Computed values

formula & system & theory & remark & segregation energy from the same defect in bulk CoSi2 (negative if bound) [eV] \\
\hline
diffusion of the Si self-interstitial along the Σ11 (113)[1-10] symmetric tilt grain boundary in fluorite CoSi2 & - & DFT (PBEsol) & not checked against measurements; the defect's lowest form includes an antisite, and might come apart & -0.06 \\
diffusion of the Si self-interstitial along the coincidence interface of Si-terminated CoSi2(111) with N-terminated wurtzite AlN(000-1) & matched at 9:13 surface cells, rotated by 13.9°, AlN strained by 0.7% and 0.7% & RPBE & the same calculation in r2SCAN missed its lab check; an idealized interface; the defect's lowest form includes an antisite, and might come apart & -1.66 \\
diffusion of the Si self-interstitial along the coincidence interface of Si-terminated CoSi2(111) with bcc Ta(110) & matched at 5:8 surface cells, rotated by 24.7°, Ta strained by 0.5% and -1.5% & DFT (r2SCAN) & this method missed its lab check; an idealized interface; metastable, as the host can rebuild around the defect; the defect's lowest form includes an antisite, and might come apart & 0.01 \\